First-principles data

Calculations on La4RuIn in F-43m with r²SCAN yield a bare intraband plasma frequency ħω_p of 1.54 eV, an energy of the lowest plasmon mode of 10.64 eV, a LSPR quality factor −ε′/ε″ (λ = 633 nm) of 0.14, a percentage of solar radiation absorbed by an opaque slab of 38 %, a T_lum (film thickness 10 nm) of 20 % and a mean ε2 over 800–2500 nm (interband only, no Drude term) of 51.
With r²SCAN+rVV10, we obtain for monoclinic Rh2Y6AsTe3 in C2/m, no. 12 a bare intraband plasma frequency ħω_p of 2.37 eV, a minimum unscreened plasma energy over polarizations of 2.24 eV, an energy of the lowest plasmon mode of 1.31 eV, a transparency bandwidth above the plasmon resonance of 0.00 eV, a percentage of solar radiation absorbed by an opaque slab of 60 % and a T_lum (film thickness 10 nm) of 35 %.
Calculations on tetragonal RuRhO4 in I41md, no. 109 with r²SCAN yield a bare intraband plasma frequency ħω_p of 2.19 eV, a minimum unscreened plasma energy over polarizations of 1.66 eV, an energy of the lowest plasmon mode of 9.92 eV, a percentage of solar radiation absorbed by an opaque slab of 58 %, a T_lum (film thickness 10 nm) of 54 % and a spectral width of the hyperbolic regime of 0.00 eV.
Calculations on Sc3Au2Zn9 in Immm with r²SCAN yield a bare intraband plasma frequency ħω_p of 4.50 eV, a minimum unscreened plasma energy over polarizations of 3.86 eV, an energy of the lowest plasmon mode of 12.67 eV, a LSPR quality factor −ε′/ε″ (λ = 633 nm) of 0.83, a percentage of solar radiation absorbed by an opaque slab of 33 % and a T_lum (film thickness 10 nm) of 34 %.
With r²SCAN, we obtain for tetragonal GaFe7 in I4/mmm, no. 139 a bare intraband plasma frequency ħω_p of 4.76 eV, a minimum unscreened plasma energy over polarizations of 4.52 eV, an energy of the lowest plasmon mode of 16.32 eV, a LSPR quality factor −ε′/ε″ (λ = 633 nm) of 0.15, a percentage of solar radiation absorbed by an opaque slab of 37 % and a T_lum (film thickness 10 nm) of 27 %.
Calculations on Sc3Zn2In4 in C2/m with r²SCAN yield a bare intraband plasma frequency ħω_p of 4.12 eV, a minimum unscreened plasma energy over polarizations of 3.84 eV, an energy of the lowest plasmon mode of 12.91 eV, a percentage of solar radiation absorbed by an opaque slab of 45 %, a T_lum (film thickness 10 nm) of 24 % and a spectral width of the hyperbolic regime of 0.00 eV.
With r²SCAN, we obtain for cubic CdNaCs2F6 in Fm-3m, no. 225 a bare intraband plasma frequency ħω_p of 0.68 eV, an energy of the lowest plasmon mode of 0.56 eV, a transparency bandwidth above the plasmon resonance of 0.21 eV, a percentage of solar radiation absorbed by an opaque slab of 87 %, a T_lum (film thickness 10 nm) of 77 % and a mean ε2 over 800–2500 nm (interband only, no Drude term) of 1.3.
Calculations on LaScNi2Ga2 in P-3m1 with r²SCAN yield a bare intraband plasma frequency ħω_p of 3.54 eV, a minimum unscreened plasma energy over polarizations of 2.94 eV, an energy of the lowest plasmon mode of 13.34 eV, a LSPR quality factor −ε′/ε″ (λ = 633 nm) of 0.27, a percentage of solar radiation absorbed by an opaque slab of 43 % and a T_lum (film thickness 10 nm) of 35 %.
Calculations on monoclinic Zn4CaGe2 in P2/m, no. 10 with r²SCAN yield a bare intraband plasma frequency ħω_p of 5.65 eV, a minimum unscreened plasma energy over polarizations of 5.49 eV, an energy of the lowest plasmon mode of 13.74 eV, a percentage of solar radiation absorbed by an opaque slab of 40 %, a T_lum (film thickness 10 nm) of 15 % and a spectral width of the hyperbolic regime of 0.00 eV.
Calculations on cubic ZnFe4W in F-43m, no. 216 with r²SCAN yield a bare intraband plasma frequency ħω_p of 3.15 eV, an energy of the lowest plasmon mode of 7.34 eV, a percentage of solar radiation absorbed by an opaque slab of 39 %, a T_lum (film thickness 10 nm) of 17 % and a mean ε2 over 800–2500 nm (interband only, no Drude term) of 50.
With r²SCAN, we obtain for Ba2Ag4InGe3 in P-4m2 a bare intraband plasma frequency ħω_p of 4.44 eV, a minimum unscreened plasma energy over polarizations of 3.62 eV, an energy of the lowest plasmon mode of 11.26 eV, a LSPR quality factor −ε′/ε″ (λ = 633 nm) of 0.69, a percentage of solar radiation absorbed by an opaque slab of 39 % and a T_lum (film thickness 10 nm) of 48 %.
Calculations on cubic RhRuFeSi in F-43m, no. 216 with r²SCAN yield a bare intraband plasma frequency ħω_p of 4.24 eV, an energy of the lowest plasmon mode of 20.38 eV, a percentage of solar radiation absorbed by an opaque slab of 49 %, a T_lum (film thickness 10 nm) of 16 % and a mean ε2 over 800–2500 nm (interband only, no Drude term) of 13.
With r²SCAN, we obtain for rhombohedral Ni8MgLa3 in R3m, no. 160 a bare intraband plasma frequency ħω_p of 2.06 eV, a minimum unscreened plasma energy over polarizations of 1.56 eV, an energy of the lowest plasmon mode of 12.72 eV, a percentage of solar radiation absorbed by an opaque slab of 41 %, a T_lum (film thickness 10 nm) of 21 % and a spectral width of the hyperbolic regime of 0.00 eV.
With r²SCAN, we obtain for tetragonal Pd2SrP2 in P4/mmm, no. 123 a bare intraband plasma frequency ħω_p of 4.45 eV, a minimum unscreened plasma energy over polarizations of 4.32 eV, an energy of the lowest plasmon mode of 15.03 eV, a percentage of solar radiation absorbed by an opaque slab of 47 %, a T_lum (film thickness 10 nm) of 38 % and a spectral width of the hyperbolic regime of 0.00 eV.
Calculations on orthorhombic In2ZnAu8 in Immm, no. 71 with r²SCAN yield a bare intraband plasma frequency ħω_p of 7.02 eV, a minimum unscreened plasma energy over polarizations of 5.98 eV, a LSPR quality factor −ε′/ε″ (λ = 633 nm) of 1.6, a percentage of solar radiation absorbed by an opaque slab of 20 %, a T_lum (film thickness 10 nm) of 32 % and a spectral width of the hyperbolic regime of 0.00 eV.
Calculations on cubic GaTi3N in Pm-3m, no. 221 with r²SCAN yield a bare intraband plasma frequency ħω_p of 1.90 eV, an energy of the lowest plasmon mode of 16.25 eV, a percentage of solar radiation absorbed by an opaque slab of 47 %, a T_lum (film thickness 10 nm) of 17 % and a mean ε2 over 800–2500 nm (interband only, no Drude term) of 29.
Calculations on tetragonal AlRh5Hf2B2 in P4/mbm, no. 127 with r²SCAN yield a bare intraband plasma frequency ħω_p of 4.04 eV, a minimum unscreened plasma energy over polarizations of 1.96 eV, an energy of the lowest plasmon mode of 14.82 eV, a percentage of solar radiation absorbed by an opaque slab of 47 %, a T_lum (film thickness 10 nm) of 26 % and a spectral width of the hyperbolic regime of 0.00 eV.
Calculations on rhombohedral SnGaCu in R-3m, no. 166 with r²SCAN yield a bare intraband plasma frequency ħω_p of 7.86 eV, a minimum unscreened plasma energy over polarizations of 7.76 eV, an energy of the lowest plasmon mode of 14.28 eV, a LSPR quality factor −ε′/ε″ (λ = 633 nm) of 0.89, a percentage of solar radiation absorbed by an opaque slab of 23 % and a T_lum (film thickness 10 nm) of 11 %.
Calculations on rhombohedral Ga2PdRhSc4 in R-3m, no. 166 with r²SCAN yield a bare intraband plasma frequency ħω_p of 4.79 eV, a minimum unscreened plasma energy over polarizations of 4.65 eV, an energy of the lowest plasmon mode of 13.40 eV, a percentage of solar radiation absorbed by an opaque slab of 46 %, a T_lum (film thickness 10 nm) of 48 % and a spectral width of the hyperbolic regime of 0.00 eV.
Calculations on monoclinic Tl2Te2Se3 in C2/m, no. 12 with r²SCAN+rVV10 yield a bare intraband plasma frequency ħω_p of 4.09 eV, a minimum unscreened plasma energy over polarizations of 0.94 eV, an energy of the lowest plasmon mode of 13.86 eV, a percentage of solar radiation absorbed by an opaque slab of 58 %, a T_lum (film thickness 10 nm) of 41 % and a spectral width of the hyperbolic regime of 0.86 eV.
Calculations on cubic PtNi4Nb in F-43m, no. 216 with r²SCAN yield a bare intraband plasma frequency ħω_p of 3.19 eV, a LSPR quality factor −ε′/ε″ (λ = 633 nm) of 0.09, a percentage of solar radiation absorbed by an opaque slab of 34 %, a T_lum (film thickness 10 nm) of 14 % and a mean ε2 over 800–2500 nm (interband only, no Drude term) of 68.
Calculations on hexagonal Zr4C3As in P63/mmc, no. 194 with r²SCAN yield a bare intraband plasma frequency ħω_p of 3.81 eV, a minimum unscreened plasma energy over polarizations of 1.94 eV, an energy of the lowest plasmon mode of 19.75 eV, a percentage of solar radiation absorbed by an opaque slab of 50 %, a T_lum (film thickness 10 nm) of 33 % and a spectral width of the hyperbolic regime of 0.36 eV.
Calculations on hexagonal CoMnGe in P-62m, no. 189 with r²SCAN yield a bare intraband plasma frequency ħω_p of 3.22 eV, a minimum unscreened plasma energy over polarizations of 3.01 eV, an energy of the lowest plasmon mode of 18.93 eV, a percentage of solar radiation absorbed by an opaque slab of 46 %, a T_lum (film thickness 10 nm) of 18 % and a spectral width of the hyperbolic regime of 0.00 eV.
Calculations on tetragonal AlMgYCa in P4mm, no. 99 with r²SCAN yield a bare intraband plasma frequency ħω_p of 3.25 eV, an energy of the lowest plasmon mode of 11.76 eV, a LSPR quality factor −ε′/ε″ (λ = 633 nm) of 0.28, a percentage of solar radiation absorbed by an opaque slab of 40 %, a T_lum (film thickness 10 nm) of 29 % and a spectral width of the hyperbolic regime of 0.00 eV.